DFT results

At the HSE06 hybrid DFT level, the point defect I_{Te} in monoclinic C2 Te1 Y4 [P21/m, No. 11] (1/4 substitution) shows a mean density of states in a window of roughly ±0.4 eV centred on EF of 0.375 states/eV per atom.

At the r2SCAN meta-GGA level, triclinic Ca3 La1 Pt8 [P1, No. 1] shows a mean density of states in a window of roughly ±0.4 eV centred on EF of 0.567 states/eV per atom.

According to r2SCAN+rVV10, tetragonal Cu2 Ga1 Te4 Zn1 [I-42m, No. 121] has a mean density of states in a window of roughly ±0.4 eV centred on EF of 0.423 states/eV per atom.

At the r2SCAN meta-GGA level, the point defect Fe_{Mo} (site 2 of 2) in hexagonal Mo3 Ru5 [P-6m2, No. 187] (x_Fe = 16.7%) shows a mean density of states in a window of roughly ±0.4 eV centred on EF of 0.936 states/eV per atom.

At the GGA-PBEsol level, Hf substituting for V in V3W5 [Im-3m] (1 in 12) shows a mean density of states in a window of roughly ±0.4 eV centred on EF of 0.660 states/eV per atom.

According to SG4, tetragonal Ge4 Ni3 Tl1 Y2 [P-4m2, No. 115] has a mean density of states in a window of roughly ±0.4 eV centred on EF of 0.386 states/eV per atom.

According to GGA-PBEsol, CoNi6Ge [Amm2] (far pair) has a mean density of states in a window of roughly ±0.4 eV centred on EF of 1.248 states/eV per atom, a spin polarization near the Fermi level of -47.58 %, a net magnetic moment of the simulation cell (spin only) of 7.677 μB, a maximum atom-resolved spin moment of 1.812 μB and a pair interaction energy (negative = attractive) of 0.162 eV.

At the mBEEF level, monoclinic Nb1 Rh1 [P2/m, No. 10] shows a mean density of states in a window of roughly ±0.4 eV centred on EF of 0.934 states/eV per atom.

At the MVS level, the point defect P_{S} in rhombohedral Co1 S2 Te1 [R-3m, No. 166] (x_P = 25%) shows a mean density of states in a window of roughly ±0.4 eV centred on EF of 0.677 states/eV per atom.

According to rVV10, the point defect Fe_{Mo} (next to 2 S and 4 Te) in monoclinic Mo3 S2 Te6 Ti1 [Pm, No. 6] (1/6 substitution) has a mean density of states in a window of roughly ±0.4 eV centred on EF of 0.538 states/eV per atom, a spin polarization near the Fermi level of 9.06 %, a net magnetic moment of the simulation cell (spin only) of 1.68 μB and a maximum atom-resolved spin moment of 1.752 μB.

At the PBEsol+SOC level, the point defect Cr_{Si} (site 1 of 2) in trigonal diplatinum silicide (Pt2Si) [P31m, No. 157] (1/9 substitution) shows a mean density of states in a window of roughly ±0.4 eV centred on EF of 0.382 states/eV per atom, a net magnetic moment of the simulation cell (spin only) of 2.219 μB, a maximum atom-resolved spin moment of 2.235 μB and a maximum on-site orbital magnetic moment (absolute value) of 0.201 μB.

At the OFR2 level, the neutral point defect Mg_{Pd} in rhombohedral Ag2 Mg4 Pd1 [R-3m, No. 166] (28-atom supercell) shows a mean density of states in a window of roughly ±0.4 eV centred on EF of 0.325 states/eV per atom.

At the r2SCAN meta-GGA level, the point defect P_{N} (site 2 of 2) in trigonal Al4 C1 N3 Zr8 [P-3m1, No. 164] (1/9 substitution) shows a mean density of states in a window of roughly ±0.4 eV centred on EF of 0.359 states/eV per atom.

At the r2SCAN+SOC level, the point defect B_{C} (site 4 of 5) in trigonal C5 Nb1 Si3 W1 [P3m1, No. 156] (1/20 substitution) shows a mean density of states in a window of roughly ±0.4 eV centred on EF of 0.273 states/eV per atom.

At the r2SCAN meta-GGA level, C40 titanium disilicide [P6222, No. 180] shows a mean density of states in a window of roughly ±0.4 eV centred on EF of 0.382 states/eV per atom.

According to r2SCAN meta-GGA, Mo substituting for Ru in RuO2 [P42/mnm] (1 in 8) has a mean density of states in a window of roughly ±0.4 eV centred on EF of 0.619 states/eV per atom.

At the HSE06 hybrid DFT level, Zn substituting for Sn (site 3 of 3) in Ca2Ag3AlSn4 [C222] (1 in 12) shows a mean density of states in a window of roughly ±0.4 eV centred on EF of 0.213 states/eV per atom.

According to GGA-PBEsol, a neutral Al-on-Ga antisite in Ti2Mn2Rh2GaAl [P-4m2] (32-atom cell) has a mean density of states in a window of roughly ±0.4 eV centred on EF of 0.901 states/eV per atom, a spin polarization near the Fermi level of -73.54 %, a net magnetic moment of the simulation cell (spin only) of 7.53 μB and a maximum atom-resolved spin moment of 1.120 μB.

According to r2SCAN+D3(BJ), the neutral point defect V_{Te} (site 5 of 7) in monoclinic Hf1 Se1 Te7 Zr3 [Pm, No. 6] (24-atom supercell) has a mean density of states in a window of roughly ±0.4 eV centred on EF of 0.393 states/eV per atom.

At the TM level, Ga substituting for Fe in FeIr3 [Pm-3m] (1 in 8) (remark: doubtful) shows a mean density of states in a window of roughly ±0.4 eV centred on EF of 1.047 states/eV per atom, a net magnetic moment of the simulation cell (spin only) of 20.98 μB and a maximum atom-resolved spin moment of 2.767 μB.

According to r2SCAN meta-GGA, Cr substituting for Nb in ZrNbMn4 [F-43m] (1 in 4) has a mean density of states in a window of roughly ±0.4 eV centred on EF of 0.925 states/eV per atom, a spin polarization near the Fermi level of 30.88 %, a net magnetic moment of the simulation cell (spin only) of 23.25 μB and a maximum atom-resolved spin moment of 2.242 μB.

At the HISS level, rhombohedral Au6 Co2 Ga6 Ni1 [R3, No. 146] shows a mean density of states in a window of roughly ±0.4 eV centred on EF of 0.382 states/eV per atom.

At the r2SCAN+SOC level, tetragonal Ba1 Bi2 Zn2 [I4/mmm, No. 139] shows a mean density of states in a window of roughly ±0.4 eV centred on EF of 0.237 states/eV per atom.

According to GGA-PBEsol, the point defect Cu_{Ga} in rhombohedral Al1 Ga2 La4 [R-3m, No. 166] (1/8 substitution) has a mean density of states in a window of roughly ±0.4 eV centred on EF of 0.923 states/eV per atom.

According to GGA-PBEsol, Y4Hf2As3P3 [Cm] has a mean density of states in a window of roughly ±0.4 eV centred on EF of 0.271 states/eV per atom and a ΔH_mix relative to Y2HfP3 (P-3m1) and Y2HfAs3 (P-3m1) of 7.806 meV/atom.

According to DFT-LDA, trigonal Ir5 Pd1 [P-3m1, No. 164] has a mean density of states in a window of roughly ±0.4 eV centred on EF of 1.063 states/eV per atom.

According to r2SCAN+SOC, La3Bi2Te [Immm] has a mean density of states in a window of roughly ±0.4 eV centred on EF of 0.412 states/eV per atom.

At the HISS level, the neutral point defect Al_{Cu} (next to 5 Al and 3 Ni) in monoclinic Al7 Cu2 Ni1 Pt2 [Cm, No. 8] (36-atom supercell) (remark: doubtful) shows a mean density of states in a window of roughly ±0.4 eV centred on EF of 0.340 states/eV per atom.

According to r2SCAN-L, the point defect Ti_{V} (site 1 of 2) in tetragonal Mo1 Rh5 V4 [P4/mmm, No. 123] (x_Ti = 25%) has a mean density of states in a window of roughly ±0.4 eV centred on EF of 1.051 states/eV per atom.

According to HSE06 hybrid DFT, hexagonal Hf1 Ni1 P1 [P-6m2, No. 187] has a mean density of states in a window of roughly ±0.4 eV centred on EF of 0.386 states/eV per atom.

At the MS-PBEl level, the neutral point defect H_{i} in tetragonal Cu1 Hf4 Pd1 [P4/mmm, No. 123] (54-atom supercell) shows a mean density of states in a window of roughly ±0.4 eV centred on EF of 0.630 states/eV per atom.

At the GGA-PBEsol level, the point defect K_{Ba} (9-fold site) in trigonal Ba3 Mn1 O6 Sb2 [P-3, No. 147] (1/9 substitution) shows a mean density of states in a window of roughly ±0.4 eV centred on EF of 0.207 states/eV per atom, a spin polarization near the Fermi level of 7.41 %, a net magnetic moment of the simulation cell (spin only) of 12.76 μB and a maximum atom-resolved spin moment of 3.861 μB.